Calculated properties

* V_N–2H complex near the Al2O3/GaN(0001) interface, 0.9 Å from the Al2O3/N-face GaN(000-1) interface (interface 2), on the GaN side: HSE (remark: one site in one model; the passivant doesn't stay bonded at the defect; includes a wider rearrangement of the stack; the defect moves or rebonds away from this site; an unsure charge correction; this method missed its lab check) transition level above valence band of GaN (+5/+3) 0.76 eV
* hydroxyl-terminated hexagonal La2O3(0001) with a surface OH density of 10.0 nm⁻², band of the O-H stretch of weakly hydrogen-bonded OH bonded to Hf and two La (one mode per cell) at the reacting site before the step O-HfCl3* + H2O → O-HfCl2(OH)* + HCl (earlier: HfCl4 binds at O-H and loses Cl as HCl), 1.2 nm² supercell: GGA-PBEsol (remark: one of several forms of this termination) mean length of the stretching bonds 0.982 Å
* gas-phase dissociative electron attachment e⁻ + SeMe(NHtBu) → SeMe⁻ + NHtBu: B2GP-PLYP-D3(BJ)//ωB97X-D3(BJ) (remark: not checked against measurements) thermochemical threshold energy at 0 K 0.62 eV
* bare (110) facet of InP, etch step SF4(g) → 2 F (each on 1 In) + SF2 (on 1 P) (SF4 breaking its S-F bond), surface unit cell of 1.47 nm²: transition-state theory on ωB97M-V//r2SCAN+rVV10 (remark: not checked against measurements; the saddle may be that of another motion) log10 of the rate of crossing the barrier in s⁻¹ (from the gas at 1 Torr, per free site, 250 °C) 4.3, log10 of the rate of crossing the barrier in s⁻¹ (from the gas at 1 Torr, per free site, 600 °C) 3.1, log10 of the rate constant of crossing the barrier in s⁻¹ (from the start of the path, 25 °C) 9.7, log10 of the rate constant of crossing the barrier in s⁻¹ (from the start of the path, 250 °C) 10.8, log10 of the rate constant of crossing the barrier in s⁻¹ (from the start of the path, 600 °C) 11.4
* c-BN, v_B-C_B associate, charge +1, spin 3/2, about Cs symmetry, nucleus: B with 4 N at 1.52 to 1.59 Å, 4.08 Å from the atom with the most spin, mean of 2 alike: r2SCAN on HSE06 geometries (remark: the sign means little, as η is near 1) quadrupole coupling eQVzz/h of ¹¹B -0.56 MHz
* Si2CN4 (#41), La_C center: r2SCAN with HSE06 band edges (remark: less sure for a partly filled d or f shell; an unsure finite-size correction; the host's gap may be too narrow; this method missed its lab check) transition level above valence band (+3/+2) 1.16 eV, transition level below conduction band (+3/+2) 4.62 eV
* H2O* → OH* + H* on EtCp-precovered Mo(110) (2.3 EtCp/nm²), 1.75 nm² surface supercell: r2SCAN+rVV10//rev-vdW-DF2 (remark: not checked against measurements) reaction energy (each species adsorbed separately) -1.72 eV
* unmodified TiN (100) surface, ordered monolayer of the carboxylic acid C8H8O2 (R-COOH → RCOO* + ½ H2, R = benzyl), 2-molecule cell, 3.2 molecules/nm²: rev-vdW-DF2 (remark: this kind of calculation missed its lab check) monolayer thickness (from the uncoated surface's top atom to the molecules', not counting H) 6.3 Å
* gaseous Nb(OH)2, name: dihydroxoniobium: G0W0@ωB97X-D3(BJ)//ωB97X-D3(BJ) (remark: not checked against measurements) binding energy of occupied level 1 (counted from the highest, with levels of like energy grouped) 7.2 eV, binding energy of occupied level 2 (counted from the highest, with levels of like energy grouped) 7.5 eV, binding energy of occupied level 3 (counted from the highest, with levels of like energy grouped) 11.7 eV, binding energy of occupied level 4 (counted from the highest, with levels of like energy grouped) 12.4 eV, binding energy of occupied level 5 (counted from the highest, with levels of like energy grouped) 15.7 eV, binding energy of occupied level 6 (counted from the highest, with levels of like energy grouped) 17.9 eV
* rutile TiO2 (#136), Fe_Ti center, spin state with total moment 3 μB for defect charge +1 and 4 μB for defect charge 0: r²SCAN (remark: one charge is never the lowest (negative U); the spin is unsure; depends on the cell's size) mass-weighted displacement ΔQ between the charge states (+1/0) 2.21 amu^½ Å, largest displacement of an atom between the charge states (+1/0) 0.16 Å
* protolytic elimination of HCl from Ta(NH2)Cl4 + NH3 to form Ta(NH2)2Cl3 in the gas phase: transition-state theory with Eckart tunneling on CCSD(T)//ωB97X-D3(BJ) (remark: the same calculation in ωB97M-V missed its lab check on rates; its basis overbinds saddles with such heavy atoms, so the barrier is probably too low) log10 of the rate constant in cm³ molecule⁻¹ s⁻¹ (100 °C, high-pressure limit) -20.0, log10 of the rate constant in cm³ molecule⁻¹ s⁻¹ (200 °C, high-pressure limit) -18.5, log10 of the rate constant in cm³ molecule⁻¹ s⁻¹ (300 °C, high-pressure limit) -17.5, log10 of the rate constant in cm³ molecule⁻¹ s⁻¹ (400 °C, high-pressure limit) -16.8
* Ti–O bond cleavage in TiF3-OTi(OH)3 (a cluster model of TiO2) by HCl in aqueous solution, pathway with the new ligand coordinating to the metal first, 3 additional explicit waters, preformed etchant complex at 1 mol/L: PBE0-D3(BJ)/SMD//B3LYP-D4 (remark: this method missed its lab check; a structure keeps a stray imaginary mode; includes the metal's uptake of water; the metal may hold too few waters; forms with a further bridge, which can be much lower, were left out) Gibbs energy of the second intermediate relative to the separated reactants (with the bond whole and a new group other than water on the metal, 25 °C) -4.4 kJ/mol
* amorphous In-Ga-Zn oxide (In:Ga:Zn = 1:3:2), O atom (bonded to 2 Ga and 2 Zn; 2.78 Å from the defect) at an O vacancy (charge 0; the missing O was bonded to 1 In and 2 Ga; nearest metals Ga at 1.8 Å, In at 1.8 Å, Ga at 2.8 Å, Ga at 3.3 Å and Zn at 3.3 Å): r²SCAN (remark: not checked against measurements; a learned potential made the glass; with the core hole its sign may differ) initial-state O 1s binding-energy shift (relative to its element's mean in the defect-free film) 0.16 eV, initial-state O 1s binding-energy shift (relative to the same atom without the defect) -0.41 eV
* Ag (#225), vacancy-mediated migration of Cu, on the Ag sublattice, in a pair with one Ag vacancy: r²SCAN Bader charge of Cu (at the transition state) 0.13 e, magnetic moment of Cu (at the transition state) 0 μB, relaxation volume (at the transition state) -7.5 Å³, shortest Cu-Ag distance (at the transition state) 2.56 Å
* a-InGaO (In:Ga = 3:1), O atom (bonded to 2 In and 1 Ga; 2.51 Å from the defect) at interstitial H (charge -1; as a hydroxyl; nearest metals In at 2.5 Å, Ga at 2.7 Å, In at 2.8 Å, In at 2.8 Å and In at 3.1 Å): r²SCAN (remark: not checked against measurements; a learned potential made the glass; metals trap two of the electrons, and in HSE06 such forms are almost never as stable as charge +1; without the cell's charged background, about 0.2 eV higher per unit of positive charge; with the core hole its sign may differ) initial-state O 1s binding-energy shift (relative to its element's mean in the defect-free film) -0.28 eV, initial-state O 1s binding-energy shift (relative to the same atom without the defect) -0.15 eV
* amorphous Si2N2O with 1.7 NH2, 3.4 OH and 3.4 NH per nm², etch step (*N)(*O)2SiF + HF(g) + NH3(g) → (*N)(*O)SiF2 + *OH + NH3(g) (HF breaking the Si-O back bond, with NH3 as the proton's relay), at the Si that starts bonded to F at 1.59, O at 1.62, O at 1.62 and N at 1.70 Å, whose 1.62 Å bond breaks, 1.18 nm² cell: r2SCAN+rVV10 (remark: its edge-sharing tetrahedra may be unusually reactive; one patch of a glass that a learned potential made; one site of one small amorphous model; the surface is metastable, as it has a lower form) zero-point correction to the reaction energy (from the separated reactants to the separated products) 0.10 eV